Formula  Case  Theory  Remark  Bader charge of the attacked Ti [e]  Bader charge of the leaving O [e]  Bader charge of the molecule's O [e]  Bader charge of the transferred H [e]
a-TiO2  reaction Ti-O + H2O → Ti-OH + H-O of one molecule with one Ti-O bond, at one 1.82 Å bond picked for a low product, with the attacked Ti bonded to 5 O, and the leaving O to 2 Ti at an angle of 146° to the bond, with the molecule beside it, before it reacts  r²SCAN+rVV10  a learned potential made the glass; other bonds change too  2.29  -1.20  -1.31  0.68